Calculated properties

surface step Al(C2H5)3Cl* + NiCl* → Al(C2H5)2Cl* + Ni(C2H5)Cl* on the aluminum-terminated (100) face of NiAl
functional: harmonic transition-state theory on optB88-vdW//rev-vdW-DF2
remark: the same calculation in rev-vdW-DF2 missed its lab check on barriers; the saddle is only one stage's, and another may be higher; DFT didn't follow the whole path
200 °C forward rate constant per site at unit coverages, log10(k/s⁻¹): 5.9
300 °C forward rate constant per site at unit coverages, log10(k/s⁻¹): 7.0
400 °C forward rate constant per site at unit coverages, log10(k/s⁻¹): 7.8
log₁₀(k_−1/s⁻¹), reverse step, per site with θ = 1 for each reacting adsorbate, T = 300 °C: 1.6

bare Pt(111) surface, ordered monolayer of the carboxylic acid C8H8O2 (R-COOH → RCOO* + ½ H2, R = benzyl), 5 × 10¹⁴ molecules/cm², 2 per cell
functional: optB88-vdW on rev-vdW-DF2 geometries
remark: not checked against measurements
SAM formation energy per molecule vs the unfunctionalized surface and gas-phase precursor (negative if exothermic): -0.77 eV

shorted ZrO2-based FeCAP (Pca21 phase, (111) orientation) with Ag(111) electrodes, 6 cation layers thick, fcc Ag strained to match the film, abrupt interfaces, single domain, polarization referenced to cubic fluorite
functional: PBEsol on r2SCAN+rVV10 geometries
remark: the same calculation in r2SCAN+rVV10 missed its lab check; the electrode is strained by up to 6.2%; includes any change in the interface's bonding
electron barrier change ΔΦn upon polarization switching (away from the electrode minus toward it): 0.47 eV

bare α-quartz SiO2(0001), closed by siloxane bridges, intact adsorbed AlMe2Cl, coverage 0.70 per nm²
functional: r2SCAN on r2SCAN+rVV10 geometries
vacuum level (VL) shift due to the adsorbate, referenced to the adsorbate-free surface: 0.49 eV

cubic BN (F-43m) with a 3.12% S fraction on the N sublattice (2.7×10²¹ cm⁻³), periodically repeated neutral dopants, lattice constants fixed at the undoped r2SCAN values, no SOC
functional: HSE06 on r2SCAN geometries
remark: this method missed its lab check
computed carrier-induced bandgap shift at matched electron density (undoped host, uniform neutralising background): -0.117 eV
optical effective mass for the same electron doping modelled by a uniform neutralising background instead of dopants: 0.420 m0
unscreened free-carrier plasma energy of the undoped crystal with as many electrons and a uniform neutralising background: 2.95 eV

hydroxylated anatase TiO2(001) surface (4.7 terminal OH/nm²), surface O atom (bonded to Ti, and to Ti of the adsorbate; accepting an H bond from O; 0.1 Å above the adsorbate-free surface's top heavy atom) beside the adsorbed product of the step O-H* + Ti(C5Me5)(OMe)3 → O-Ti(C5Me5)(OMe)2* + MeOH, coverage 0.78 × 10¹⁴ cm⁻²
functional: PBEsol ΔSCF on r2SCAN+rVV10 geometries
remark: its lab check passed, but had no case like this; the real surface's full reconstruction is left out; the product may have lower forms
EB(O 1s) (adsorbate-free surface E_vac = 0, calibrated to one experimental line): 535.73 eV
ΔEB(O 1s) relative to the substrate line: 0.05 eV

m-HfO2(010) clad between Pt(111) electrode layers, Pt atom (bonded to 9 Pt at 2.69 to 2.84 Å; 2.7 Å from the defect's centre; in the electrode's outer plane) at F on O's site (2.4 Å into the monoclinic HfO2(010) from the electrode's outer plane) in a stack
functional: r2SCAN ΔSCF
remark: atoms' shifts narrowly missed their lab check; one small model of the interface
change in the same atom's Pt 4f binding energy on introducing the defect: -0.47 eV

gas-phase dissociation Cu(nacnac)(OH2) → Cu(OH2) + nacnac, nacnac: N,N'-dimethyl-2,4-pentanediiminato
functional: ωB97M-V//ωB97X-D3(BJ)
remark: not checked against measurements
dissociation energy at 0 K: 3.64 eV

RhSi (Pnma), dissolved Ti, rich limits set by the pure elements or spontaneous vacancies, ignoring other compounds
functional: DFT-r2SCAN
remark: not checked against measurements
equilibrium activation energy for diffusion by the interstitial mechanism, relative to its most stable site (Rh-rich limit): 3.76 eV
equilibrium activation energy for diffusion by the interstitial mechanism, relative to its most stable site (Si-rich limit): 3.68 eV

amorphous gallium zinc oxide (1:2 Ga:Zn) with one O replaced by Cl, mean across sites
functional: HISS
remark: a learned potential made the glass; not checked against measurements
Fermi level, counted upwards from the conduction band minimum, at which the ion takes two electrons and parts into a neutral O vacancy and a distant ion (charge +1): -0.27 eV

model 2 of the amorphous SiO2/amorphous InGaZnO4 heterostructure, O atom (bonded to 1 H at 0.98 Å, 1 Si at 1.67 Å and 1 Zn at 2.13 Å; bonded to the added H; 0.1 Å into the amorphous InGaZnO4 from the interface) at an O vacancy with added H (charge +3; 0.6 Å into the amorphous InGaZnO4 from the interface) in a stack
functional: HSE06 ΔSCF
remark: atoms' shifts narrowly missed their lab check; one small model of the interface; includes a wider rearrangement of the stack; atoms move off their sites; the passivant doesn't stay bonded at the defect
O 1s core-electron binding energy shift (ΔCEBE), zeroed at the interior average of the amorphous InGaZnO4 film without the defect: 3.65 eV

zinc-blende Si0.5Ge0.5, Ga-vacancy pair (Ga_{Si}–V_{Si}), an ordered alloy, charge 0, spin 1/2, about C1 symmetry, nucleus: Ge with 3 Si at 2.42 to 2.51 Å, 3.71 Å from the atom with the most spin
functional: DFT-HSE06
remark: rough, as it's sensitive to the k-mesh; the isotropic part lacks core polarization
smallest-magnitude principal value of the ⁷³Ge hyperfine tensor: -21.8 MHz
principal HFCC A(⁷³Ge), intermediate in magnitude: -22.6 MHz
principal ⁷³Ge HFCC of greatest magnitude: -27.5 MHz

gaseous SbCl2(SMe), name: dichloro(methanethiolato)antimony
functional: binary-encounter-Bethe (BEB) theory on Hartree-Fock orbitals with an ωB97M-V threshold
remark: this method missed its lab check
maximum total ionisation cross section by electron impact: 16.7 Å²

MgZnO2 in space group Pmc2₁ doped to 2.6×10²¹ cm⁻³ with H on the O sublattice (6.25% of sites), ordered alloy, periodic array of neutral dopants, site beside 2 Mg and 2 Zn, at the undoped r2SCAN lattice, site symmetry m, no spin-orbit coupling
functional: HSE06 on r2SCAN geometries
remark: not checked against measurements; another form is close in energy, and other methods may prefer it
EF relative to the CB edge (undoped host, equal number of excess electrons, jellium countercharge): 1.692 eV

gallium phosphide (GaP), O-vacancy pair (O_{P}–V_{Ga}), charge 0, spin 1, about C3v symmetry, nucleus: Ga with 4 P at 2.34 to 2.37 Å, 2.34 Å from the atom with the most spin, mean of 3 alike
functional: r2SCAN on HSE06 geometries
∫(ρ↑ − ρ↓) dV over the atom's Voronoi cell: 0.004 electrons

Ru(0001), with a full layer of H in fcc hollows, C atom (in a molecule with no bond to the surface; bonded to 2 H, C and Ga; one of 3 alike) of intact adsorbed GaEt3, coverage 0.99 per nm²
functional: r2SCAN ΔSCF on r2SCAN+rVV10 geometries
remark: not checked against measurements
core-level C 1s binding-energy shift (relative to C bonded to 2 H, C and Ga in gaseous GaEt3, after adding the adsorbate-free surface's work function): -1.40 eV
initial-state part of the C 1s shift (relative to C bonded to 2 H, C and Ga in gaseous GaEt3, after adding the adsorbate-free surface's work function): 0.06 eV
final-state (screening) part of the C 1s shift (relative to C bonded to 2 H, C and Ga in gaseous GaEt3, after adding the adsorbate-free surface's work function): -1.46 eV

non-crystalline InGaZnO4 carrying 6.9 OH per nm² of surface, W atom (in F4W; bonded to 4 F, and to 2 O of the surface) of the adsorbed product of the step O-H* + O-WF5* → (O)2WF4* + HF (earlier: WF6 binds at O-H and loses F as HF), coverage 0.86 × 10¹⁴ cm⁻²
functional: r2SCAN on r2SCAN+rVV10 geometries
remark: one small patch, and a learned potential made the glass; the surface is metastable, as it has a lower form; the product may have lower forms; less sure, as electrons probably drifted into a level that the hole pulls down
QTAIM charge of W in the presence of the core hole, including the hole's charge: 3.10 e
Bader electrons gained by the adsorbate upon core-hole creation (overestimates the charge transfer): 0.70

wurtzite ZnO(0001) film sandwiched between V-terminated VN(111) electrodes under short-circuit conditions, 8 cation planes thick, rock-salt VN strained to fit the film, single domain, planes counted from the interface that the polarization points away from
functional: r2SCAN+rVV10
remark: not checked against measurements; an electrode reconstructed; an interface reacted
out-of-plane polar offset Δz(cation–anion) at cation plane 7: 0.73 Å
out-of-plane polar offset Δz(cation–anion) at cation plane 8: -1.72 Å

loss of one H atom from adsorbed CH3CH(CH3)OH to the Ir(111) surface, leaving CH3CH(CH3)O* and H*, at a chlorine precoverage of 7.8 atoms per nm², lateral cell area: 1.03 nm²
functional: RPBE//rev-vdW-DF2
remark: the layer rearranges into a higher form than its reference, and a lower one may exist; the barrier may be too high, as the path starts above the reactants' lowest state; the search may have missed a lower arrangement of the layer; the reactant is unbound in this method, so this means little
activation energy from the adsorbed reactant: 1.50 eV

Si vacancy with added H near the interface of nitrided SiO2 on 4H-SiC(11-20), site 2.2 Å into 4H-SiC from slab interface 1
functional: DFT-r2SCAN
remark: one site in one model; a metastable level in HSE06; the passivant doesn't stay bonded at the defect; the defect moves or rebonds away from this site; includes a wider rearrangement of the stack; its depth differs with its charge; the same calculation in HSE06 missed its lab check
Fermi level above the 4H-SiC VBM at which charge states +2 and +1 have equal formation energy: 0.88 eV

one Cs atom on free-standing monolayer 1H-WS2 with two neighbouring S vacancies in the upper face
functional: HSE06+rVV10 on r2SCAN+rVV10 geometries
remark: not checked against measurements
penetration barrier from above, relative to the landing site: 12.88 eV
through-layer migration barrier for an atom landing on the lower face, relative to its landing site: 12.52 eV

amorphous In-Ga oxide (In:Ga = 1:2), Ga atom (bonded to 5 O; 3.92 Å from the defect) at interstitial H (charge -1; as a hydroxyl; nearest metals Ga at 2.5 Å, Ga at 2.6 Å, In at 2.7 Å, In at 3.2 Å and Ga at 3.2 Å)
functional: DFT-r2SCAN
remark: such values missed their lab check; a learned potential made the glass; metals trap two of the electrons, and in HSE06 such forms are almost never as stable as charge +1
⁷¹Ga quadrupole coupling C_Q (eQV_zz/h): -17.5 MHz
EFG asymmetry parameter η: 0.44

Ta2C (P-3m1), Be on C's site, rich limits set by the pure elements or spontaneous vacancies, ignoring other compounds
functional: optB86b-vdW on r2SCAN geometries
remark: not checked against measurements
solution energy of Be under Ta-rich conditions, relative to bulk Be: 1.44 eV
solution energy of Be under C-rich conditions, relative to bulk Be: 3.43 eV

Ga-Zn-O in the amorphous phase (Ga:Zn at. ratio 1:1), O atom (neighbours Ga at 1.91 Å (which has 4 O), Ga at 1.94 Å (4 O), Zn at 2.03 Å (4 O), Zn at 2.19 Å (3 O); 3.31 Å from the defect) at an O vacancy holding one H (charge 0; as H on metal; the missing O was bonded to 1 Ga and 3 Zn; nearest metals Zn at 1.7 Å, Zn at 2.0 Å, Ga at 2.2 Å, Zn at 2.7 Å and Zn at 3.0 Å)
functional: LAK on r2SCAN geometries
remark: not checked against measurements; a learned potential made the glass; it may ionize in a larger cell; this form is never the stable one in HSE06
¹⁷O isotropic hyperfine coupling constant: -60.2 MHz
¹⁷O hyperfine principal value (smallest in magnitude): -53.1 MHz
¹⁷O HFC tensor principal value of intermediate magnitude: -53.3 MHz
largest-magnitude principal component of the oxygen-17 hyperfine interaction: -74.3 MHz

hydroxylated hexagonal La2O3(0001) with a surface OH concentration of 10.0 × 10¹⁴ cm⁻², C atom (in C6H19N3OTa; bonded to 3 H and N; one of 6 alike) of the adsorbed product of the step O-Ta(NMe2)4* + H2O → O-Ta(NMe2)3(OH)* + HNMe2 (earlier: Ta(NMe2)5 binds at O-H and loses NMe2 as HNMe2), coverage 0.83 × 10¹⁴ cm⁻²
functional: r2SCAN on r2SCAN+rVV10 geometries
remark: one of several forms of this termination; the surface is metastable, as it has a lower form; the product may have lower forms; a little less sure, as it converged slowly
QTAIM charge of C in the presence of the core hole, including the hole's charge: -0.75 e
Bader electrons gained by the adsorbate upon core-hole creation (overestimates the charge transfer): 0.16

[TaO(HPO4)(OH)3(H2O)]2- (solvent: water), distorted octahedral, singlet, ligand bound by 1 phosphoryl O, protonated at phosphoryl O; ligand, in any protonation state: phosphate
functional: B3LYP-D4/C-PCM with no outer waters
bond distance between Ta and the ligand's phosphoryl O: 2.053 Å
length of the terminal Ta–oxo bond: 1.781 Å
minimum Ta–OH bond distance: 1.985 Å
longest Ta–O(hydroxo) distance: 2.066 Å
Ta–O(H2O) bond length: 2.446 Å

hexagonal Ti2AlN (P63/mmc), vacancy-assisted Fe migration, substitutional on the Al site, paired with V_Al
functional: DFT-r2SCAN
remark: not checked against measurements
solute–vacancy binding energy (positive = attractive): -0.01 eV

silicon dangling bond backed by two Si and one Ge near the interface of HfO2/SiO2 on Si0.75Ge0.25(001) biaxially strained to Si, 0.4 Å into the Si0.75Ge0.25 from interface 1, the upper (001) face of Si0.75Ge0.25 against SiO2, total charge 0, reaction: Si-H + H′2 → Si-H′ + HH′
functional: RPBE
remark: one path at one site in one model; more than one step, with one saddle converged; the same calculation in HSE06 missed its lab check
forward barrier height: 2.61 eV
barrier height for the reverse reaction: 2.27 eV

In-Zn-O in the amorphous phase (In:Zn at. ratio 5:1), In atom (neighbours O at 2.10, 2.18, 2.23, 2.27 and 2.37 Å; H at 1.74 Å; nearest metal Zn at 3.14 Å; 1.74 Å from the defect) at interstitial H (charge -1; as H on metal; nearest metals In at 1.7 Å, In at 1.8 Å, In at 2.7 Å, Zn at 3.4 Å and Zn at 3.6 Å)
functional: LAK on r2SCAN geometries
remark: such values missed their lab check, which had only other elements; a learned potential made the glass; usually not the lowest form at this charge
¹¹⁵In quadrupole coupling C_Q (eQV_zz/h): -317 MHz
EFG asymmetry parameter η: 0.62

H–Si(111) (one Si–H bond per surface Si), gain peak (mostly the Si-H stretch of SiH bonded to three Si) in the infrared difference spectrum (after less before, reacting groups only, field normal to the surface, 20 cm-1 line width) of the step Si-H* + MoO2Cl2 → Si-MoO2Cl* + HCl, A_cell = 1.2 nm²
functional: r2SCAN+rVV10
remark: not checked against measurements; the product may have lower forms
integrated absorption intensity A gained per cell, as for one IR line of equal height: 10 km/mol

perovskite BaTiO3 supercell of 8 formula units with 1 Ti replaced by Mg and another 2 by Nb, clamped single-domain crystal at 0 K, lowest-energy atomic arrangement found, optimized at zero stress, space group Cm, referred to pseudocubic axes a ≤ b ≤ c
functional: r2SCAN+rVV10 with PBEsol's Born charges and ε∞
remark: this method missed its lab check; the cell is polar, so this may be a frozen ferroelectric's response
average static dielectric constant: 67.4
static dielectric constant along a: 111
static εr along b: 45.3
c-axis static κ: 45.3

hydroxylated (0001) surface of wurtzite ZnO with 5.6 bridging OH groups per nm², band of the bend of OH bonded to three Zn (mixed with the bend of OH bonded to Mo and Zn; Mo-O stretch of OH bonded to Mo and Zn; the lower in wavenumber of 2 such; one mode per cell) at the reacting site after the step O-H* + MoO2Cl2 → O-MoO2Cl* + HCl, A_cell = 1.1 nm²
functional: DFT-PBEsol
remark: not checked against measurements; the slab has an unscreened polarization field; the product may have lower forms
IR intensity per cell with the field normal to the surface: 1.5 km/mol